crystal & system & theory & remark & result \\
\hline
elementary step *AlH(Me-amd) → *AlH + *Me-amd on Ru(0001) & Me-amd: N,N'-dimethylacetamidinate & RPBE//rev-vdW-DF2 & - & E$_a$ from the adsorbed reactant 1.61 eV \\
CO* → C* + O* on Mo(110) & - & optB88-vdW//rev-vdW-DF2 & the same calculation in rev-vdW-DF2 missed its lab check & E$_a$ from the adsorbed reactant 0.82 eV; apparent activation barrier, referenced to the gas-phase reactant -1.08 eV \\
the reaction AlH(Me-amd)* → AlH* + Me-amd* on Rh(111) & Me-amd: N,N'-dimethylacetamidinate & rev-vdW-DF2 & this method missed its lab check; DFT didn't follow the whole path & E$_a$ from the adsorbed reactant 0.79 eV \\